Calculated properties

Q: What does DFT-PBEsol give for the band of the Zn-O stretch of O bonded to Hf and Zn (one mode per cell) at the reacting site after the step Zn-O-H* + Hf(NMe2)4 → Zn-O-Hf(NMe2)3* + HNMe2 (earlier: ZnMe2 binds at O-H and loses Me as CH4, then H2O replaces the grafted group's Me with OH, releasing CH4) on α-cristobalite SiO2(101) with 4.9 single silanols per nm² (1.6 nm² cell) (remark: not checked against measurements; the product may have lower forms; rough, from few k-points)?
A: The IR intensity per cell summed over both in-plane directions is 100 km/mol.

Task: estimate the rev-vdW-DF2 result for the band of the skeletal bend at Mo bonded to three N and Si (mixed with the skeletal bend at C bonded to three C and N; the higher in wavenumber of 2 such; 2 modes per cell) at the reacting site after the step Si-H* + Mo(NtBu)2(NMe2)2 → Si-Mo(NtBu)2(NMe2)* + HNMe2 on Si(100)-(2×1):H with one H bonded to each Si of every dimer (simulation cell of 1.2 nm²) (remark: not checked against measurements; the product may have lower forms).
Answer: out-of-plane IR intensity per cell 0.3 km/mol